Computed values

## NbFeSe2 (space group P21/c)
HSE06+D3(BJ) results
net magnetic moment: 0.49 μB per atom

## Cr2Mn3Al(110) (space group P4/mmm), 5.9 Å thick layer
GGA-PBEsol results
remark: doubtful
net magnetic moment: 0.42 μB per atom

## Co21NiPt2 (space group Immm)
r²SCAN results
net magnetic moment: 1.71 μB per atom

## CoVO4(001) (space group C2/m), 5.9 Å thick layer
r2SCAN+rVV10 results
net magnetic moment: 0.50 μB per atom

## Mn2CoO6 (space group P-31m), free-standing 2D crystal, 2 ML
rVV10 results
net magnetic moment: 0.73 μB per atom

## CoNi2, (001) film, about 10 Å thick, with Si for the outermost Ni
GGA-PBEsol results
net magnetic moment: 0.64 μB per atom

## FePd2Zn (space group P4/mmm), (110) surface, 5.9 Å film
GGA-PBEsol results
net magnetic moment: 0.88 μB per atom

## CoV (space group P63/mmc)
GGA-PBEsol results
net magnetic moment: 0.11 μB per atom

## Cr2Pt6B (space group Fm-3m)
optB86b-vdW+SOC results
net magnetic moment: 0.79 μB per atom

## Fe5Co6Al(001) (space group Immm), 6.0 Å thick layer
HSE results
net magnetic moment: 2.09 μB per atom

## LiAg3Ru2O6 (space group C2/m), (010) surface, 4.4 Å film
r²SCAN results
net magnetic moment: 0.17 μB per atom

## VNiPtSi3 (space group I212121)
AM05 results
net magnetic moment: 0.10 μB per atom